| Compound | Theory | Remark | Barrier height from the adsorbed reactant to the transition state [eV] |
|---|---|---|---|
| the reaction SiH2CH3* → SiHCH3* + H* on Cu(111) | rev-vdW-DF2 | this method missed its lab check | 0.31 |
| AlH(CH3)2F* dissociation to Al(CH3)2F* + H* on the IrAl(110) surface exposing both Al and Ir | rev-vdW-DF2 | this method missed its lab check; a bond is so stretched that an adsorbate may be little more than its pieces | 0.14 |
| the reaction SiClOCH(CH2N(CH3)2)(CH3)* → SiOCH(CH2N(CH3)2)(CH3)* + Cl* on Ni/Si-terminated NiSi(010) (axes b < a < c) | r2SCAN+rVV10//rev-vdW-DF2 | the same calculation in rev-vdW-DF2 missed its lab check; the surface itself rearranges | 0.42 |
| the reaction CH3CNHCH* → CH3CNHC* + H* on Ru(0001) | r2SCAN+rVV10//rev-vdW-DF2 | the same calculation in rev-vdW-DF2 missed its lab check | 0.32 |